LaRuPdSi2 (I-4m2) by DFT (r2SCAN) => formation energy -0.9 eV per atom
TiNb3Co7Cu (R3m), Ag substituting for Cu, 1 in 4 by PET-MAD-S 1.6 (machine-learned potential) => substitution energy 1.4 eV
RbF2 (I4/mmm), Ba substituting for Rb, 1 in 8 by r2SCAN+D3(BJ)+SOC => substitution energy -6.5 eV
ZrPt$_{4}$Pd (Cmcm) by PET-OMAD-S (machine-learned potential) => shear modulus (Hill average) 86.23 GPa, Young's modulus (Hill average) 229.0 GPa, Poisson's ratio (Hill average) 0.328, longitudinal speed of sound in a polycrystal 4.399 km/s, transverse speed of sound in a polycrystal 2.226 km/s, elastic Debye temperature 297.6 K
VPd$_{6}$Cu$_{5}$ (Cmmm), (010) surface plane, film thickness 17.5 Å by HSE12s (remark: doubtful: it includes the strain energy of another functional's geometry) => surface energy 1.2 J/m²
Sr2NiPoO6 (C2/m), Se substituting for O (5-fold site), 1 in 18 by DFT-PBEsol (remark: doubtful: it includes the strain energy of another functional's geometry) => substitution energy 3.0 eV
Hf$_{5}$MoSi$_{4}$ (P4/m), neutral Hf self-interstitial (Hf$_\text{i}$), 30 atoms/cell by DFT (r2SCAN) => largest shift of a host atom 3.024 Å
6R-TaSe2 (R3m), N substituting for Se (site 3 of 4), 1 in 16 by HISS => density of states within about 0.4 eV of the Fermi level 0.433 states/eV per atom
CsGaSe2 (C2/c), As substituting for Se, 1 in 16 by r2SCAN+rVV10 (remark: doubtful: it includes the strain energy of another functional's geometry) => substitution energy 2.1 eV
HgF$_{2}$ (Fm$\bar{3}$m), (110) surface plane, film thickness 21.5 Å by MACE-MPA-0+D3(BJ) (machine-learned potential) => surface energy 0.6 J/m²
B2 RhIn, Nb dopant on a Rh site (Nb$_\text{Rh}$), 1 of 16 replaced by TPSS => density of states within about 0.4 eV of the Fermi level 0.509 states/eV per atom
RuRh$_{2}$Pt$_{6}$ (C2/m) by r2SCAN-L => volume 15 Å³ per atom